Computed values

When Ba2HfO4 in I4/mmm, #139 is calculated with r2SCAN, the shear modulus is 62 GPa and the modulus of elasticity is 159 GPa. When farringtonite-type Co3(PO4)2 in P21/c is calculated with r2SCAN+U+rVV10, the energy by which the lowest altermagnetic ordering is favored over its best non-AM competitor is -1.2 meV per magnetic atom. When the (111) Fe13Co2 surface in C2/m, #12 is calculated with r2SCAN, the surface formation energy is 2.70 J m-2. When SrTe2 in Pa-3, #205 is calculated with r2SCAN+U+rVV10, the magnetic moment is 0.00 Bohr magnetons per atom. We ran derived from the RPA on formation and cohesion (on r2SCAN's orbitals) on TiZn2 Laves phase and found that its RPA formation energy of the compound per Zn atom is -0.23 eV. We ran r2SCAN on LaAsSe3 in Pna21, #33 and found that its magnetic moment is 0.00 Bohr magnetons per atom. When K2B2S7 in C2/c is calculated with r2SCAN, the magnetic moment is 0.00 Bohr magnetons per atom. We ran r2SCAN on Na3Sn in I4/mmm, #139 and found that its mean atomic volume is 27.6 Å^3/atom. When RbUO3 in Pm-3m is calculated with r2SCAN, the magnetic moment is 0.00 Bohr magnetons per atom. When Nb3Co4B7 in Cmcm, #63 is calculated with r2SCAN+rVV10, the mass density is 7.65 g/cm3, the energy above the convex hull of competing phases is 6 meV per atom, the cohesive energy per atom is 6.58 eV atom⁻¹ and the DOS(EF) is 0.37 per eV per atom. When the (001) surface of SnI2Cl2 in C2/c is calculated with r2SCAN+rVV10, the surface formation energy is 0.09 J m-2. When schiavinatoite (NbBO4) is calculated with G₀W₀@r2SCAN, the theoretical smallest vertical QP gap minus fundamental QP gap (G₀W₀ without e–h interaction) is 0.00 eV.